First-principles data

compound; symmetry; theory; remark; energy of formation [eV/atom]
CdZrN2; I41/amd; BEEF-vdW; -; -0.6
monoclinic IrHf₅; C2/m; DFT (LDA); -; -0.3
monoclinic Zn₃Hg₂SnTe₆; C2; DFT-HSE06; doubtful: it includes the strain energy of another functional's geometry; -0.2
kesterite-type Cu₂ZnGeSe₄; -; DFT (LDA); -; -0.3
W2AuSe4; Fd-3m; N12; -; 0.2
AcCd2BiO6; R3; DFT-HSE06; -; -1.6
PtAu; Cmmm; DFT-HSE06; doubtful: it includes the strain energy of another functional's geometry; 0.0
rhombohedral MgB₂GeO₆; R3̄; BLYP; -; -2.3
orthorhombic Hf₄Ta₂TiZrGe₄; Pmm2; DFT-PBEsol; -; -0.4
Ti3Re4Si; Pmmm; DFT-PBEsol; -; -0.4
Cs4AuH3; Fmmm; MS0; doubtful: it includes the strain energy of another functional's geometry; -0.2
rhombohedral AlGa₇As₂Sb₆; R3m; DFT-PBEsol; -; -0.1
tetragonal Pd₂Pt₅Hg; I4/mmm; DFT-PBEsol; -; 0.0
tetragonal InMnRh₂; P4/mmm; vdW-DF2; -; -0.2
Mg2BeHg9S6Te6; Cm; r2SCAN+SOC; doubtful: it includes the strain energy of another functional's geometry; -0.4
tetragonal Co₄TaGe₆; I4̄2m; PET-OMat-S (machine-learned potential); -; -0.1
hexagonal MoTiAs; P6̄2m; DFT-PBEsol; -; -0.7
tetragonal SnCu₂MgS₄; I4̄2m; WC; -; -0.6
orthorhombic Al₃In₃PSb₅; Pmm2; PET-MAD-S 1.6 (machine-learned potential); doubtful: it relaxed to a cell whose proportions differ from the given one's by over 8%; 0.1
hexagonal BaRbAs; P6̄2m; SevenNet-0 (machine-learned potential); -; -0.7
orthorhombic Al₆Pd₂Ni₂Ca; Amm2; r2SCAN-L; doubtful: it includes the strain energy of another functional's geometry; -0.6
Ru2Al3; I4/mmm; DFT-PBEsol; -; -0.7
rhombohedral OsSb₆O₁₂; R3̄; r2SCAN+D3(BJ); -; -1.3
monoclinic ordered Sb₂S₀.₅Se₂.₅; C2/m; DFT-r2SCAN; -; -0.2